Calculated properties

r2SCAN run on Li2MoO4 (C2) finished: density = 3.05 g/cm³, energy above competing phases = 36 meV/atom, cohesive energy = 5.16 eV/atom [measured: Li2MoO4 (R-3): density 3.03 g/cm³ (single crystal)]
PBE run on Rb4EuSi2Se6 (C2) finished: net moment = 0.54 μB per atom
r2SCAN run on MoCrB4 (R-3m) finished: net moment = 0.00 μB per atom
r²SCAN with spin-orbit coupling run on Cs2KBiBr6 (I4/m) finished: spin splitting at the valence edge in r2SCAN = 0.000 meV, Rashba coefficient of the valence edge in r2SCAN = 0.00 eV Å, spin splitting at the conduction edge in r2SCAN = 0.000 meV, Rashba coefficient of the conduction edge in r2SCAN = 0.00 eV Å, valley splitting of the valence edge in r2SCAN = 0.000 meV
r²SCAN+U run on NiPdF6 (Fm-3m) finished: volume = 14.6 Å³ per atom
r2SCAN run on BiMnOsO6 (P312) finished: magnetisation μ0M in r2SCAN = 0.00 T
r²SCAN+rVV10 run on WB2PS3 (P-3m1) finished: net moment = 0.00 μB per atom
r2SCAN run on Co4Be3P (P4/mmm) finished: density = 6.99 g/cm³, energy above competing phases = -21 meV/atom, cohesive energy = 4.59 eV/atom, states at Fermi level = 0.19 per eV per atom